With r2SCAN, we obtain for MgAu6Zn6 (space group P6/mmm, No. 191) a ΔEf of -0.3 eV atom⁻¹.
Calculations on C14H34B18CoOS4 (space group P1) with r2SCAN+rVV10 yield a ΔEf of -0.1 eV atom⁻¹.
Calculations on Ca3Ni2Al7 (space group R-3m) with r2SCAN yield a ΔEf of -0.4 eV atom⁻¹.
Calculations on Hf2MoCr3 (space group R-3m) with r2SCAN yield a ΔEf of 0.0 eV atom⁻¹.
With r2SCAN+U, we obtain for CoGaCrO4 (space group P4_122, No. 91) a ΔEf of -2.0 eV atom⁻¹.
With r2SCAN, we obtain for LaHfAuAs3 (space group P21/m) a ΔEf of -1.0 eV atom⁻¹.
Calculations on Fe3IrPt4 (space group Pmma) with r2SCAN yield a ΔEf of -0.2 eV atom⁻¹.
Calculations on Y2Mn3Si5 (space group P4/mnc, No. 128) with r2SCAN yield a ΔEf of -0.6 eV atom⁻¹.
With r2SCAN, we obtain for Ta4Rh5Zn (space group P4/mmm) a ΔEf of -0.5 eV atom⁻¹.
With r2SCAN+U, we obtain for GdNpO4 (space group P4/mmm, No. 123) a ΔEf of -3.5 eV atom⁻¹.
Calculations on C15H13N3O3 (space group P-1, No. 2) with r2SCAN+rVV10 yield a ΔEf of -0.1 eV atom⁻¹.
With r2SCAN, we obtain for TiCrFe (space group Amm2, No. 38) a ΔEf of 0.0 eV atom⁻¹.
With r2SCAN+rVV10, we obtain for Ba8Pd3Pt (space group R-3m) a ΔEf of -0.5 eV atom⁻¹.
With r2SCAN+rVV10, we obtain for Ba2RhZnN (space group P2_1/m, No. 11) a ΔEf of -0.5 eV atom⁻¹.
With r2SCAN, we obtain for K4NaU3O12 (space group Im-3m, No. 229) a ΔEf of -2.8 eV atom⁻¹.
With r2SCAN+rVV10, we obtain for Au2SiTe4 (space group I-42m) a ΔEf of 0.0 eV atom⁻¹.